Computed values

## the reaction Hacac* → acac* + H* on Mo(110), Hacac: acetylacetone (enol), acac: acetylacetonate
harmonic transition-state theory on RPBE//rev-vdW-DF2 results
base-10 logarithm of the forward reaction rate constant in s⁻¹ at 200 °C: 9.5
base-10 logarithm of the forward reaction rate constant in s⁻¹ at 300 °C: 10.2
base-10 logarithm of the forward reaction rate constant in s⁻¹ at 400 °C: 10.8
log10 of the reverse rate constant in s⁻¹ at 300 °C, per site at unit coverages: -2.1
log10 of the reactive sticking probability at 300 °C: -3.9